Computed values

| formula | system | theory | remark | result |
|---|---|---|---|---|
| As dangling bond (backed by one Al, one Ga and one In) with added O near the interface of Al₂O₃ on As-terminated In₀.₅Ga₀.₅As(001) | interface 2: In₀.₅Ga₀.₅As(001)/Al₂O₃, lower In₀.₅Ga₀.₅As face, As termination, 0.8 Å into In₀.₅Ga₀.₅As | HSE | one site in one model; the defect moves or rebonds away from this site; the site was built around H, so may be tight; a lower structure may be missing; the passivant also bonds to other atoms; not checked against measurements | passivation reaction energy (negative if exothermic) exchanging atoms with O2 molecules (Fermi level at mid-gap of In0.5Ga0.5As) -3.13 eV; passivation reaction energy (negative if exothermic) from H2O, releasing H2 (Fermi level at mid-gap of In0.5Ga0.5As) -0.51 eV |
| N vacancy with added O near the interface of Si₃N₄ on the polar faces of GaN | 1.2 Å into amorphous Si₃N₄ from interface 1 (Ga face, (0001), of GaN) | HSE | one site in one model; not checked against measurements | passivation reaction energy (negative if exothermic) exchanging atoms with O2 molecules (Fermi level at mid-gap of GaN) -5.99 eV; passivation reaction energy (negative if exothermic) from H2O, releasing H2 (Fermi level at mid-gap of GaN) -3.37 eV |